[r2SCAN+rVV10//rev-vdW-DF2] MoOCl4 adsorbed on Si-terminated tetragonal MoSi2(112) precovered with 6.5 CH3 per nm², 1.24 nm² cell (remark: the same calculation in rev-vdW-DF2 missed its lab check on clean surfaces; the surface itself rearranges; the layer rearranges into a higher form than its reference, and a lower one may exist; an adsorbed state may be short-lived; it may split as it lands; the layer has a lower arrangement that the search missed; may include a further rebuilding of the surface): weakening of adsorption relative to the clean surface (positive if weaker) = 1.47 eV